Calculated properties

optB88-vdW//r2SCAN+rVV10 predicts that the reaction O-H* + Hf(NMe2)4 → O-Hf(NMe2)3* + HNMe2 (Hf(NMe2)4 = tetrakis(dimethylamido)hafnium) at a full inhibitor layer of (3-aminopropyl)triethoxysilane (bound by APTES + H* → SiC7H18NO2* + C2H6O; 1.7 per nm²) on amorphous HfO2 with 6.7 OH/nm² (supercell area of 1.19 nm²) (remark: not checked against measurements; from a constrained structure, not a true saddle; one patch of a glass that a learned potential made; the true top may be higher) has an apparent activation energy relative to the separated reactants of 0.33 eV and a barrier height measured from the adsorbed state of 1.52 eV.